Calculated properties

| formula | space group | system | method | remark | result |
|---|---|---|---|---|---|
| intermetallic V3MoRu2 | #123 | - | r2SCAN+SOC | - | volume 13.7 Å³ per atom |
| Hg4SSe2Te | #121 | - | PBEsol | - | formation energy -0.18 eV per atom |
| Rb2AlGaSiGe | #8 | - | r2SCAN | - | volume 30.1 Å³ per atom |
| Pd2SO | #69 | - | PBEsol | - | theoretical band gap 0.00 eV |
| HgBeZn2S2Se2 | P2 | - | MACE-MPA-0 (machine-learned potential) | - | volume 21.8 Å³ per atom |
| Cu2Sc2STe3 | #5 | under biaxial strain of +1% in the (100) plane | HSE06 | - | theoretical smallest direct gap 1.133 eV; energy relative to the unstrained cell 1.305 meV/atom; mean in-plane stress, positive in tension 0.869 GPa |
| HfW3Se7Te | #156 | - | r2SCAN+D3(BJ) | - | lowest optical phonon at the zone centre (negative if imaginary) 13.73 cm⁻¹ |
| Sb2GaN2As | P3m1 | - | PET-OMat-S (machine-learned potential) | - | bulk modulus 66 GPa |
| zirconium palladium germanide ZrPdGe | #187 | - | PBEsol | - | density of states within about 0.2 eV of the Fermi level 0.426 states/eV per atom; mean Fermi velocity 4.874 10⁵ m/s; shear modulus (Hill average) 71.76 GPa; Young's modulus (Hill average) 187.1 GPa; elastic constant C11 291.1 GPa; elastic constant C12 133.9 GPa |
| WSeTe | C2/m | -2% biaxial strain in the (100) plane | r2SCAN+D3(BJ) | - | lattice constant a 15.12 Å; lattice constant b 3.289 Å; lattice constant c 6.110 Å; density 9.303 g/cm³; mean distance to the nearest neighbour 2.601 Å; shortest distance from Te to its first shell of neighbours 2.800 Å |
| intermetallic CoMn | #221 | - | r2SCAN | - | density of states within about 0.4 eV of the Fermi level 0.760 states/eV per atom; spin polarisation near the Fermi level 71.14 %; highest zone-centre vibration of the computed cell 319.4 cm⁻¹; largest spin moment on one atom 3.076 μB |
| intermetallic Ag10PtAu | #69 | under biaxial strain of +1.5% in the (100) plane | HSEsol | - | volume 16.9 Å³ per atom |
| intermetallic VMnGa | #107 | at the lattice parameters of VMnAl | PBEsol | - | lowest optical phonon at the zone centre (negative if imaginary) 182.7 cm⁻¹ |
| CsRb4I4Cl | Immm | - | r2SCAN | - | electron effective mass 0.37 electron masses |
| Sc2NbVO7 | Cm | - | PBEsol | - | volume 13.2 Å³ per atom |
| intermetallic Nb3Au | #223 | +3% (111) biaxial strain, out-of-plane dimension fixed | r2SCAN | - | density of states within about 0.2 eV of the Fermi level 1.481 states/eV per atom; energy relative to the unstrained cell 38.12 meV/atom; mean in-plane stress, positive in tension 10.67 GPa |
| TlCuAgInCl6 | #146 | - | PBEsol | - | electron effective mass 0.50 electron masses |
| RuSi2Al6 | #189 | - | PET-OMat-S (machine-learned potential) | without LO-TO splitting | highest zone-center phonon 352 cm⁻¹ |
| magnesium zinc selenide MgZn2Se3 | #156 | - | rSCAN | - | electron effective mass 0.15 electron masses |
| Al2InP3 | P6322 | -3.6% biaxial strain in the (10-10) plane, other dimensions held | TM | - | density of states within about 0.4 eV of the Fermi level 0.250 states/eV per atom; energy relative to the unstrained cell 37.46 meV/atom; mean in-plane stress, positive in tension -10.47 GPa |
| calcium peroxide | #71 | - | PET-OMat-S (machine-learned potential) | - | volume 13.1 Å³ per atom |
| cadmium zinc selenide Cd3ZnSe4 | #121 | - | Stillinger-Weber (force field) | - | volume 26.4 Å³ per atom |
| hafnium zirconium titanium sulfide HfZrTiS6 | #8 | - | MACE-MPA-0+D3(BJ) (machine-learned potential) | - | shear modulus (Hill average) 25.59 GPa; Young's modulus (Hill average) 64.47 GPa; highest zone-centre vibration of the computed cell 343.4 cm⁻¹; Poisson's ratio (Hill average) 0.260 |
| intermetallic Ba2SrMgAg2 | #139 | - | HSE06 | - | formation energy -0.16 eV per atom |